DFT results

compound & symmetry & method & result \\
\hline
NiMn$_2$Fe$_3$(PO$_4$)$_6$ & P1 & r2SCAN+U & μ_0M_s 0.38 T \\
Zr$_3$FeGa$_3$Ge$_2$ & P-62m & DFT-r2SCAN & ρλ product along the least favorable axis 26.3 ×10⁻¹⁶ Ω m² \\